PBE gives TiSnS₄ in Cmmm a calculated bandgap energy of 0.0 eV.
PBE+D3 gives CuZnSn₂O₆ in R3 a cell volume per atom of 12 Å^3/atom.
Tersoff (force field) predicts that 4H-silicon carbide (-2% strain applied along the [112̄0] axis) has a lowest q = 0 optical phonon frequency ν_opt (minus sign if imaginary) of 215.6 cm-1.
AM05 gives BaCd₄La in F4̄3m (remark: doubtful: it includes the strain energy of another functional's geometry) a formation energy per atom of -0.3 eV/atom.
r²SCAN predicts that MoVTe4 in P-6m2 (+1.5% biaxial strain in the (0001) plane) has a total magnetic moment per atom of 0.2 μB per atom.
PBE predicts that RePt3S6Se2 in P2/m has a total magnetic moment per atom of 0.1 μB per atom.
PBEsol predicts that Ga₂Si₂O₇ in C2/c has a ρ of 4.178 g cm⁻³, a ⟨dNN⟩ of 1.665 Å, an a-axis length of 6.971 Å, a unit cell dimension b of 7.940 Å, a c-axis length of 9.431 Å and a ∠(a, c) of the conventional cell of 110.5 °.
PBE gives NbGeO₄ in Cmmm a lowest q = 0 optical phonon frequency ν_opt (minus sign if imaginary) of 137.2 cm-1.
PBE predicts that Cs₂TiGe₃O₉ in P6₃/m (-1.5% (0001) biaxial strain) has an out-of-plane strain ε⊥ for the (0001) orientation of 0.811 %.
RPBE gives cadmium orthostannate in Pbam an electron band mass of 0.11 m_0. In experiments on Cd2SnO4 (phase not stated), the electron mass is 0.22 m_e (film, 2.8e+20 carriers per cm³, degenerate n-type, varies with carrier density).
r²SCAN+rVV10 predicts that VCr₂AlO₆ in R3 (remark: not the ground state) has a largest single-site spin moment (m_max) of 2.473 μ_B.
r²SCAN gives Li₂BaMgP₂O₈ in P3̄ a calculated bandgap energy of 6.3 eV.